First-principles data

crystal & space group & case & functional & remark & result \\
\hline
Ag2 F5 Pd1 & P-1 & point defect V_F× (site 3 of 3), 32-atom cell, from the pure elements & PBEsol & doubtful & defect formation energy 2.41 eV \\
Br1 H1 In1(001) surface & C2/m & 8.9 Å film & HSE06 & doubtful: it includes the strain energy of another functional's geometry & surface energy 0.05 J/m2 \\
C3 O1 Sc8 & R-3m & point defect W_Sc (next to 3 C), 1 in 16 & LDA & doubtful: it includes the strain energy of another functional's geometry & substitution energy 0.39 eV \\
Nb1 W3 & P42/mmc & point defect Mn_Nb, 1 in 8 & MACE-MPA-0 (machine-learned potential) & - & substitution energy 0.52 eV \\
In1 Mo3 S3(0001) surface & P63/m & 8.8 Å film & SCAN+rVV10 & doubtful: it includes the strain energy of another functional's geometry & surface energy 1.13 J/m2 \\
Bi1 Ni2 Sb1 Sc2 & R3m & point defect Sb_Sc× (10-fold site), 24-atom cell & r²SCAN & - & computed widest gap near the Fermi level 0.300 eV; computed gap between filled and empty levels 0.300 eV \\
1T-PtS2 & P-3m1 & point defect Fe_Pt, 16.7% Fe & rVV10 & doubtful: the moment doesn't fit the electron count, so bands are partly filled on this k-mesh & net spin moment of the cell 1.312 μB; largest spin moment on one atom 1.307 μB \\
Hf4CoAg & P4/mmm & (110) surface, 8.9 Å film & LDA & - & net moment 0.00 μB/atom \\
O4 Sr1 W1 & C2/c & point defect Ni_W, 1 in 4 & AM05+U & - & net spin moment of the cell 4.001 μB; largest spin moment on one atom 1.457 μB \\
Cl6 Cs2 Mn1 Tl1 & Fm-3m & - & SevenNet-l3i5 (machine-learned potential) & - & volume 32.3 Å³/atom \\
F6 Fe1 Y1 & C2/m & two-dimensional structure, 1 layer & HSE06 & - & computed band gap 5.27 eV \\
La1 Mg1 Si2(110) surface & I41/amd & 4.5 Å film & PBEsol & - & density of states within about 0.2 eV of the Fermi level 0.523 states/eV per atom \\
Mo1 Sb1 Ti2(110) surface & P4/mmm & 9.6 Å film & r²SCAN & - & density of states within about 0.2 eV of the Fermi level 0.830 states/eV per atom \\
Co1 Fe1 Ni5 Pt1 & Immm & - & PBEsol+DMFT & - & largest lasting moment of a d shell in the paramagnet 2.744 μB; largest instantaneous moment of a d shell 2.924 μB \\
In1 Nb3 Ru4 & R-3m & point defect Pt_Ru (next to 1 In, 7 Nb and 6 Ru), 1 in 16 & optB88-vdW & - & density of states within about 0.4 eV of the Fermi level 0.825 states/eV per atom \\
ordered CdS0.25Se0.75 & Amm2 & point defect S_Se× (site 1 of 2), 32-atom cell, from the pure elements & r²SCAN & - & defect formation energy -0.10 eV \\
Ag1 Sb2 Te4 & R-3m & - & r2SCAN+D3(BJ) & - & density of states within about 0.2 eV of the Fermi level 0.413 states/eV per atom \\
Bi1 Se4 Tl5(110) surface & C2/m & 8.3 Å film & HSE06 & - & mean distance to the nearest neighbour 2.880 Å; distance between the film's outermost nuclei 8.628 Å; shortest distance between two atoms 2.685 Å \\
Cs1 In3 & I-4m2 & point defect Ge_In (5-fold site), 11.1% Ge & PBEsol & - & density of states within about 0.4 eV of the Fermi level 0.394 states/eV per atom \\
Br2 Cd1 I4 In1 Rb1 & C2 & - & HSE06 & - & energy of mixing from RbCdInBr6 and RbCdInI6 in the P312 structure 0.613 meV/atom \\
In5GaP6 & C2 & (100) surface, 18.5 Å film & r2SCAN+D3(BJ) & - & electron affinity 3.91 eV \\
O4 S3 Y4 & Amm2 & point defect As_O (site 2 of 3), 1 in 12 & rev-vdW-DF2 & doubtful & net spin moment of the cell 0.110 μB; largest spin moment on one atom 0.036 μB \\
N1 Zr2(10-10) surface & P-3m1 & 11.3 Å film & HSE06 & - & density of states within about 0.2 eV of the Fermi level 0.695 states/eV per atom \\
Ag1 Pd4 Sn1 & R3 & - & AM05 & doubtful: it includes the strain energy of another functional's geometry & energy of mixing from Pd5Sn and Ag5Sn in the R32 structure -0.159 meV/atom \\